Task: estimate the HSE06 result for oxygen vacancy with incorporated fluorine near the interface between amorphous HfO2 and the amorphous In3GaZn2O8 beneath it (distance from interface 1 into the amorphous In3GaZn2O8: 0.5 Å) (remark: one site in one model; not checked against measurements).
Answer: binding energy (positive if bound) relative to interstitial F 5.4 Å into the amorphous In3GaZn2O8, Fermi level at the CBM of amorphous In3GaZn2O8 2.29 eV